Computed values

## Ca2N2S (space group C2/c)
DFT (r2SCAN) results
shortest Ca–X distance (X in the first shell): 2.350 Å
d_max from Ca to its first coordination shell: 2.896 Å

## Sr3Ca3GeO8 (space group C2/m)
DFT (r2SCAN) results
shortest Ca–X distance (X in the first shell): 2.374 Å
d_max from Ca to its first coordination shell: 2.484 Å

## CaMg5Se6 (space group C2/m)
DFT (r2SCAN) results
shortest Ca–X distance (X in the first shell): 2.871 Å
d_max from Ca to its first coordination shell: 2.882 Å

## tilasite (CaMgAsO4F)
DFT (r2SCAN) results
shortest Ca–X distance (X in the first shell): 2.240 Å
d_max from Ca to its first coordination shell: 2.634 Å

## Ca4H6BrCl (space group C2/m)
DFT (r2SCAN) results
shortest Ca–X distance (X in the first shell): 2.224 Å
d_max from Ca to its first coordination shell: 2.648 Å